[HSE06] cotunnite-type CaH2: calculated direct band gap = 4.923 eV